Q: What does HSE give for a C substitutional on Sb (CSb) in ordered AlSb0.125As0.875 (F-43m, No. 216) (chemically ordered alloy)?
A: The distance from the C atom to its nearest neighbour, Al (charge -1) is 2.01 Å and the displacement of the C atom from the lattice site (charge -1) is 0.01 Å.